Q: What does r²SCAN+rVV10 give for one Al atom on free-standing monolayer 1H-WS2 with one S vacancy in the upper face (where it lands from above, in a periodic sheet of 80 atoms)?
A: The highest filled level relative to the vacuum (on the atom's side) is -5.55 eV and the lowest empty level relative to the vacuum (on the atom's side) is -4.74 eV.

Task: estimate the r²SCAN+rVV10 result for free-standing pristine monolayer 1H-WSe2.
Answer: highest filled level relative to the vacuum -5.34 eV and lowest empty level relative to the vacuum -3.64 eV

Q: What does HSE06+rVV10 on r²SCAN+rVV10 geometries give for single Sc atom on freestanding monolayer 1H-MoSe2 with one Mo and its six coordinating Se atoms removed (where it lands, in a periodic sheet of 74 atoms)?
A: The highest filled level relative to the vacuum (on the atom's side) is -5.53 eV and the lowest empty level relative to the vacuum (on the atom's side) is -4.82 eV.

Q: What does r²SCAN+rVV10 give for Na adatom on pristine freestanding monolayer h-BN (where it lands, in a periodic sheet of 72 atoms)?
A: The highest filled level relative to the vacuum (on the atom's side) is -3.11 eV and the lowest empty level relative to the vacuum (on the atom's side) is -1.89 eV.

Q: What does HSE06+rVV10 on r²SCAN+rVV10 geometries give for single Ag atom on suspended single-layer 1H-MoS2 with one V_S in the top face (where it lands from above, in a periodic sheet of 80 atoms)?
A: The highest filled level relative to the vacuum (on the atom's side) is -5.44 eV and the lowest empty level relative to the vacuum (on the atom's side) is -4.53 eV.

Q: What does r²SCAN+rVV10 give for one Au atom on free-standing monolayer 1H-MoSe2 with O in place of one Se of the upper face (where it lands from above, in a periodic sheet of 81 atoms)?
A: The highest filled level relative to the vacuum (on the atom's side) is -5.17 eV and the lowest empty level relative to the vacuum (on the atom's side) is -4.59 eV.

Q: What does r²SCAN+rVV10 give for one Rh atom adsorbed on a freestanding 1H-MoS2 monolayer bearing one upper-surface V_S, at 4% biaxial tension (where it lands from above, in a periodic sheet of 80 atoms)?
A: The highest filled level relative to the vacuum (on the atom's side) is -5.74 eV and the lowest empty level relative to the vacuum (on the atom's side) is -5.41 eV.

Q: What does r²SCAN+rVV10 give for one Ni atom on free-standing monolayer 1H-WS2 with one S vacancy in the upper face (where it lands from above, in a periodic sheet of 80 atoms)?
A: The highest filled level relative to the vacuum (on the atom's side) is -5.76 eV and the lowest empty level relative to the vacuum (on the atom's side) is -4.23 eV.